DFT results

crystal  case  functional  remark  result
the reaction SiH2OC(CH3)(CHC(CH3)(O))* → SiHOC(CH3)(CHC(CH3)(O))* + H* on Sc/Si-terminated ScSi(010) (axes c < a < b)  -  harmonic transition-state theory on RPBE//rev-vdW-DF2  the program warned about an electronic state; the barrier may be too low, as DFT didn't follow the whole path  log10 kf(200 °C) in s⁻¹ 8.2; log10 kf(300 °C) in s⁻¹ 9.0; log10 kf(400 °C) in s⁻¹ 9.6; log10 of the reverse rate coefficient in s⁻¹ per surface site at 300 °C, for unit coverages of the reacting species 6.5
aqueous reaction of the OH⁻ ion with BF2-OSi(OH)3 (a model cluster for borosilicate glass) that breaks the B–O bond  3 extra explicit H2O, [etchant] = 1 M, associative pathway  ωB97M-V/SMD//B3LYP-D4  this method missed its lab check; no saddle was found, so a constrained structure stands in for it  Gibbs activation energy ΔG‡ of TS1 measured from the separate reactants (2 H transfers with formation of the B-O bond, 25 °C) -22.1 kJ mol⁻¹; G_rel(TS2) at 25 °C (B–O bond rupture, isolated reactants = 0) -19.3 kJ mol⁻¹
interstitial hydrogen in amorphous gallium zinc oxide (Ga:Zn = 2:1)  simulation cell of 168 atoms, sample ID 2  DD-PBE0 + transition-state theory with r2SCAN prefactors  a learned potential made the glass; the activation energy is too high, to judge by measurements  activation energy of diffusion for the defect in the +1 charge state, 100–400 °C 1.11 eV; log10 D0 (cm²/s), q = +1, 100–400 °C -1.8
a shorted capacitor of tetragonal (P4mm) BaTiO3 (001) between Co-ended CoAl(001) electrodes  17 cation planes thick, ending in BaO, CsCl-type CoAl strained to fit the film, abrupt single-domain model, planes counted from the interface that the polarization points away from  r2SCAN+rVV10  not checked against measurements  cation ⟨q_Bader⟩ in cation layer 7 1.56 e; cation ⟨q_Bader⟩ in cation layer 8 2.30 e; cation ⟨q_Bader⟩ in cation layer 9 1.56 e; cation ⟨q_Bader⟩ in cation layer 10 2.30 e; cation ⟨q_Bader⟩ in cation layer 11 1.56 e; cation ⟨q_Bader⟩ in cation layer 12 2.30 e